DFT results

Task: estimate the r2SCAN + a Boltzmann size-effect model result for LiBi (space group P4/mmm) ((110) top surface, current in that plane and perpendicular to [001], single crystal with fully diffuse surfaces) (remark: not checked against measurements; its bulk resistivity comes from a calculation that missed its lab check).
Answer: film resistivity ρ at t = 5 nm, T = 295 K 24.8 μΩ·cm, film resistivity ρ at t = 10 nm, T = 295 K 17.1 μΩ·cm and film resistivity ρ at t = 20 nm, T = 295 K 13.1 μΩ·cm

Task: estimate the r2SCAN + a Boltzmann size-effect model result for cubic ordered Mg0.5Cd0.5Ag (space group Fm-3m) ((001) top surface, current in that plane and perpendicular to [110], single crystal with fully diffuse surfaces) (remark: not checked against measurements; its bulk resistivity comes from a calculation that missed its lab check).
Answer: film resistivity ρ at t = 5 nm, T = 295 K 13.3 μΩ·cm, film resistivity ρ at t = 10 nm, T = 295 K 9.18 μΩ·cm and film resistivity ρ at t = 20 nm, T = 295 K 6.86 μΩ·cm

Q: What does RPBE + a Boltzmann size-effect model give for L10 CuAu ((111) top surface, current along [1-10], single crystal with fully diffuse surfaces) (remark: not checked against measurements; its bulk resistivity comes from a calculation that missed its lab check; the lattice has imaginary phonons at 295 K in one or more functionals)?
A: The film resistivity ρ at t = 5 nm, T = 295 K is 10.8 μΩ·cm, the film resistivity ρ at t = 10 nm, T = 295 K is 7.17 μΩ·cm and the film resistivity ρ at t = 20 nm, T = 295 K is 5.21 μΩ·cm.

Q: What does r2SCAN + a Boltzmann size-effect model give for D022 VNi3 (space group I4/mmm) ((101) top surface, current in that plane and perpendicular to [010], single crystal with fully diffuse surfaces) (remark: not checked against measurements; its bulk resistivity comes from a calculation that missed its lab check)?
A: The film resistivity ρ at t = 5 nm, T = 295 K is 23.3 μΩ·cm, the film resistivity ρ at t = 10 nm, T = 295 K is 18.2 μΩ·cm and the film resistivity ρ at t = 20 nm, T = 295 K is 15.4 μΩ·cm.

Task: estimate the r2SCAN + a Boltzmann size-effect model result for cubic Li2RhAl (space group F-43m) ((001) top surface, current along [110], single crystal with fully diffuse surfaces) (remark: not checked against measurements; its bulk resistivity comes from a calculation that missed its lab check).
Answer: film resistivity ρ at t = 5 nm, T = 295 K 17.8 μΩ·cm, film resistivity ρ at t = 10 nm, T = 295 K 12.8 μΩ·cm and film resistivity ρ at t = 20 nm, T = 295 K 10.0 μΩ·cm

Q: What does r2SCAN + a Boltzmann size-effect model give for orthorhombic MgAlSi (space group Pnma) ((011) top surface, current along [100], single crystal with fully diffuse surfaces) (remark: not checked against measurements; its bulk resistivity comes from a calculation that missed its lab check)?
A: The film resistivity ρ at t = 5 nm, T = 295 K is 81.8 μΩ·cm, the film resistivity ρ at t = 10 nm, T = 295 K is 59.9 μΩ·cm and the film resistivity ρ at t = 20 nm, T = 295 K is 47.9 μΩ·cm.

Q: What does r2SCAN + a Boltzmann size-effect model give for C40 tantalum disilicide ((0001) top surface, current in that plane and perpendicular to [11-20], single crystal with fully diffuse surfaces) (remark: not checked against measurements; its bulk resistivity comes from a calculation that missed its lab check)?
A: The film resistivity ρ at t = 5 nm, T = 295 K is 49.8 μΩ·cm, the film resistivity ρ at t = 10 nm, T = 295 K is 43.7 μΩ·cm and the film resistivity ρ at t = 20 nm, T = 295 K is 40.5 μΩ·cm.

Task: estimate the r2SCAN + a Boltzmann size-effect model result for tetragonal YRh2Si2 (space group I4/mmm) ((100) top surface, current along [010], single crystal with fully diffuse surfaces) (remark: not checked against measurements; its bulk resistivity comes from a calculation that missed its lab check).
Answer: film resistivity ρ at t = 5 nm, T = 295 K 46.1 μΩ·cm, film resistivity ρ at t = 10 nm, T = 295 K 36.0 μΩ·cm and film resistivity ρ at t = 20 nm, T = 295 K 30.6 μΩ·cm

Task: estimate the r2SCAN + a Boltzmann size-effect model result for hexagonal close-packed elemental magnesium ((10-11) top surface, current along [-12-10], single crystal with fully diffuse surfaces).
Answer: film resistivity ρ at t = 5 nm, T = 295 K 12.5 μΩ·cm, film resistivity ρ at t = 10 nm, T = 295 K 8.79 μΩ·cm and film resistivity ρ at t = 20 nm, T = 295 K 6.68 μΩ·cm

Task: estimate the r2SCAN + a Boltzmann size-effect model result for half-Heusler MgCuSn ((110) top surface, current in that plane and perpendicular to [1-10], single crystal with fully diffuse surfaces) (remark: not checked against measurements; its bulk resistivity comes from a calculation that missed its lab check).
Answer: film resistivity ρ at t = 5 nm, T = 295 K 13.8 μΩ·cm, film resistivity ρ at t = 10 nm, T = 295 K 10.2 μΩ·cm and film resistivity ρ at t = 20 nm, T = 295 K 8.12 μΩ·cm

Task: estimate the r2SCAN + SOC + a Boltzmann size-effect model result for θ-TaN (space group P-6m2) (averaged over orientations, single crystal with fully diffuse surfaces) (remark: not checked against measurements; its bulk resistivity comes from a calculation that missed its lab check).
Answer: film resistivity ρ at t = 5 nm, T = 295 K 557 μΩ·cm, film resistivity ρ at t = 10 nm, T = 295 K 341 μΩ·cm, film resistivity ρ at t = 20 nm, T = 295 K 215 μΩ·cm and film resistivity ρ at t = 50 nm, T = 295 K 124 μΩ·cm

Q: What does r2SCAN + a Boltzmann size-effect model give for tetragonal CaRh2Ge2 (space group I4/mmm) ((110) top surface, current along [1-10], single crystal with fully diffuse surfaces) (remark: not checked against measurements; its bulk resistivity comes from a calculation that missed its lab check)?
A: The film resistivity ρ at t = 5 nm, T = 295 K is 35.0 μΩ·cm, the film resistivity ρ at t = 10 nm, T = 295 K is 26.2 μΩ·cm and the film resistivity ρ at t = 20 nm, T = 295 K is 21.3 μΩ·cm.

Q: What does r2SCAN + a Boltzmann size-effect model give for cubic LiPd2Sn (space group Fm-3m) (averaged over orientations, single crystal with fully diffuse surfaces) (remark: not checked against measurements; its bulk resistivity comes from a calculation that missed its lab check; the phonons aren't converged; the lattice has imaginary phonons at 295 K in one or more functionals)?
A: The film resistivity ρ at t = 5 nm, T = 295 K is 17.6 μΩ·cm, the film resistivity ρ at t = 10 nm, T = 295 K is 13.5 μΩ·cm, the film resistivity ρ at t = 20 nm, T = 295 K is 11.3 μΩ·cm and the film resistivity ρ at t = 50 nm, T = 295 K is 9.89 μΩ·cm.

Q: What does r2SCAN + a Boltzmann size-effect model give for hexagonal LiIr (space group P-6m2) ((11-20) top surface, current in that plane and perpendicular to [0001], single crystal with fully diffuse surfaces) (remark: not checked against measurements; its bulk resistivity comes from a calculation that missed its lab check)?
A: The film resistivity ρ at t = 5 nm, T = 295 K is 13.3 μΩ·cm, the film resistivity ρ at t = 10 nm, T = 295 K is 9.71 μΩ·cm and the film resistivity ρ at t = 20 nm, T = 295 K is 7.94 μΩ·cm.

Task: estimate the r2SCAN + a Boltzmann size-effect model result for orthorhombic Mg2Cu (space group Fddd) ((001) top surface, current in that plane and perpendicular to [110], single crystal with fully diffuse surfaces, with a the shortest axis and c the longest) (remark: not checked against measurements; its bulk resistivity comes from a calculation that missed its lab check).
Answer: film resistivity ρ at t = 5 nm, T = 295 K 16.6 μΩ·cm, film resistivity ρ at t = 10 nm, T = 295 K 11.5 μΩ·cm and film resistivity ρ at t = 20 nm, T = 295 K 8.58 μΩ·cm

Q: What does r2SCAN + a Boltzmann size-effect model give for hexagonal LuOs2 (space group P63/mmc) ((11-20) top surface, current along [0001], single crystal with fully diffuse surfaces) (remark: not checked against measurements; its bulk resistivity comes from a calculation that missed its lab check; the mean free path is too short for Boltzmann transport to be reliable)?
A: The film resistivity ρ at t = 5 nm, T = 295 K is 51.5 μΩ·cm, the film resistivity ρ at t = 10 nm, T = 295 K is 49.7 μΩ·cm and the film resistivity ρ at t = 20 nm, T = 295 K is 48.8 μΩ·cm.